DFT results

1. NaSbTe$_{2}$ in R3m, rhombohedral: PET-MAD-S 1.6 (machine-learned potential) lowest q = 0 optical phonon frequency ν$_{opt}$ (minus sign if imaginary) 59.56 cm⁻¹
2. MgLaRu$_{2}$Ge$_{2}$ in P4mm, tetragonal: PBEsol lowest q = 0 optical phonon frequency ν$_{opt}$ (minus sign if imaginary) 98.36 cm⁻¹, phonon contribution to the basal-plane electrical resistivity at 300 K 62.08 micro-ohm cm, ρ$_{c}$ (phonon-limited, 300 K) 64.44 micro-ohm cm, electron-phonon coupling strength λ 0.369, electron mean free path (EMFP) at 300 K 4.373 nm
3. Ti$_{3}$RuCN$_{3}$ in R3m, rhombohedral: PBEsol lowest q = 0 optical phonon frequency ν$_{opt}$ (minus sign if imaginary) 65.71 cm⁻¹
4. SrAg2GaGe in Imm2: PET-OMat-S (machine-learned potential) lowest q = 0 optical phonon frequency ν$_{opt}$ (minus sign if imaginary) 53.04 cm⁻¹
5. InGa5BAs7 in R3m, +3% uniaxial strain along [0001], other dimensions held: PET-OMAD-S+D3(BJ) (machine-learned potential) lowest q = 0 optical phonon frequency ν$_{opt}$ (minus sign if imaginary) 28.13 cm⁻¹
6. Co$_{2}$PdPt$_{5}$ in I4/mmm, tetragonal, +1.2% strain applied along the [001] axis: PBEsol lowest q = 0 optical phonon frequency ν$_{opt}$ (minus sign if imaginary) 58.86 cm⁻¹
7. MoSi2-type Zr$_{2}$Pd in I4/mmm, tetragonal, +4.5% [110]/[001] shear strain: HSE06 lowest q = 0 optical phonon frequency ν$_{opt}$ (minus sign if imaginary) 102.5 cm⁻¹
8. RbOsF$_{6}$ in R$\bar{3}$, rhombohedral, with the lattice vectors of KOsF$_{6}$: PBEsol lowest q = 0 optical phonon frequency ν$_{opt}$ (minus sign if imaginary) 71.59 cm⁻¹
9. Ga$_{3}$NAs$_{2}$ in P3m1, trigonal, biaxially strained by +2.4% in the (10$\bar{1}$0) plane, cell otherwise fixed: PBEsol lowest q = 0 optical phonon frequency ν$_{opt}$ (minus sign if imaginary) 56.77 cm⁻¹
10. In$_{4}$Ga$_{2}$N$_{5}$As in P3m1, trigonal: PBEsol lowest q = 0 optical phonon frequency ν$_{opt}$ (minus sign if imaginary) 22.43 cm⁻¹
11. ordered Al$_{0.25}$Ga$_{0.75}$SeF in P3m1, trigonal, with the lattice vectors of AlGa$_{3}$S$_{4}$F$_{4}$: HSE06+D3(BJ) lowest q = 0 optical phonon frequency ν$_{opt}$ (minus sign if imaginary) 55.44 cm⁻¹
12. eta-Ti$_{3}$N$_{2}$, at p = 4.5 GPa: HSE06 lowest q = 0 optical phonon frequency ν$_{opt}$ (minus sign if imaginary) 170.2 cm⁻¹
13. ordered K$_{0.25}$Rb$_{0.75}$SrBi in I4mm, tetragonal, (001) biaxial strain, ε = +3.6%: SevenNet-0+D3(BJ) (machine-learned potential) (remark: doubtful: it relaxed to a cell whose proportions differ from the given one's by over 8%) lowest q = 0 optical phonon frequency ν$_{opt}$ (minus sign if imaginary) 32.06 cm⁻¹
14. GeSi$_{2}$C$_{3}$ in P3m1, trigonal, with the lattice vectors of TiSi$_{2}$C$_{3}$: PBEsol lowest q = 0 optical phonon frequency ν$_{opt}$ (minus sign if imaginary) 112.4 cm⁻¹, mean high-frequency relative permittivity 7.559, directionally averaged long-wavelength refractive index 2.749, birefringence Δn (n$_{e}$ − n$_{o}$) 0.075
15. BSe in R$\bar{3}$m, rhombohedral: rev-vdW-DF2 lowest q = 0 optical phonon frequency ν$_{opt}$ (minus sign if imaginary) 126.3 cm⁻¹, average κ$_{L}$ at 300 K 70.39 W m⁻¹ K⁻¹, κ$_{ph}$(300 K) perpendicular to the c axis 103.7 W m⁻¹ K⁻¹, lattice thermal conductivity in the c direction at 300 K 3.678 W m⁻¹ K⁻¹, average lattice thermal conductivity of the isotopically pure crystal at 300 K 143.5 W m⁻¹ K⁻¹
16. CsRbK$_{2}$ZnAs$_{2}$ in R3m, rhombohedral: PBEsol lowest q = 0 optical phonon frequency ν$_{opt}$ (minus sign if imaginary) 29.56 cm⁻¹